DFT results

ScInSi$_2$O$_7$ (space group C2) by SevenNet-l3i5 (machine-learned potential) -> formation energy referenced to the C2/m phases of In$_2$Si$_2$O$_7$ and Sc$_2$Si$_2$O$_7$ 4.510 meV atom⁻¹